Simulation summary

When adsorbed BCl3 on bare Cu(100) (coverage 0.99 per nm², intact) is calculated with r²SCAN+rVV10, the shortest adsorbate–surface Cl–Cu distance is 2.49 angstrom, the shortest adsorbate–surface B–Cu distance is 2.17 angstrom and the maximum adsorption-induced B–Cl bond length change is 0.180 angstrom.